Calculated properties

tetragonal Si4CGe3 [P-4m2] | LDA | density of states within about 0.4 eV of the Fermi energy: 0.087 states/eV per atom
orthorhombic Cu2Pt2La3Ge4 [Immm], neutral La self-interstitial, 33-site supercell | EV93 | density of states within about 0.4 eV of the Fermi energy: 0.531 states/eV per atom
InGa4Bi, (11-20) film, about 7 Å thick, with Ge for the outermost Ga | N12 | calculated bandgap energy: 0.00 eV
tetragonal NiPt3Fe4 [P4/mmm] | r2SCAN | density of states within about 0.4 eV of the Fermi energy: 0.665 states/eV per atom | spin polarization around the Fermi energy: -58.17 % | highest spin magnetic moment among all atomic sites: 3.258 μB
tetragonal GaPt2Mg [P4/mmm], neutral Pt vacancy, 32-site supercell | PBEsol | density of states within about 0.4 eV of the Fermi energy: 0.278 states/eV per atom
orthorhombic SnCu4Ba2Ge3 [C222], Sb atom occupying a Ge lattice site (4-fold site), site fraction 1/9 | HSE06 | density of states within about 0.4 eV of the Fermi energy: 0.427 states/eV per atom
cubic AlFeCo2 [Fm-3m], Ru atom occupying a Co lattice site, 12.5% Ru-doped | HSE06 (remark: doubtful: the cells may be in different spin or electronic states, so their differences needn't come from the stated change) | density of states within about 0.4 eV of the Fermi energy: 0.361 states/eV per atom | spin polarization around the Fermi energy: -37.18 % | net spin magnetic moment per cell: 21.92 μB | highest spin magnetic moment among all atomic sites: 3.296 μB
monoclinic Bi2In2Au3 [C2/m] | HSE06 (remark: doubtful: it includes the strain energy of another functional's geometry) | enthalpy of formation: -0.04 eV/atom
rhombohedral Te4O9 [R-3], Al atom occupying a Te lattice site (6-fold site), site fraction 1/8 | MACE-MPA-0 (machine-learned potential) (remark: doubtful: it includes the strain energy of another functional's geometry) | ΔE_sub: -1.88 eV
NiCo2AgF8, (010)-cut slab, ~10 Å thick, indexed on the ordered crystal's axes, outermost F replaced by Cl | HISS | highest spin magnetic moment among all atomic sites: 2.963 μB
β-Sn [I41/amd] | r2SCAN | cell parameter a: 5.850 angstrom | unit-cell parameter c: 3.227 angstrom | theoretical density: 7.139 g/cm3 | ⟨dNN⟩: 3.034 angstrom | average distance between Sn and its 6 nearest neighbours: 3.099 angstrom; vs experiment: a = 5.831, c = 3.182 Å (βSn, in Ni-P-Sn multiphase sample, may dissolve Ni, XRD), density = 7.29 g/cm³ (β (white, body-centred tetragonal))
trigonal Ti4ZrHfN6 [P3m1], neutral N vacancy (site 2 of 6), 48-atom cell, μi = μi(pure element) | HSE06 (remark: doubtful: it includes the strain energy of another functional's geometry) | formation enthalpy: 2.91 eV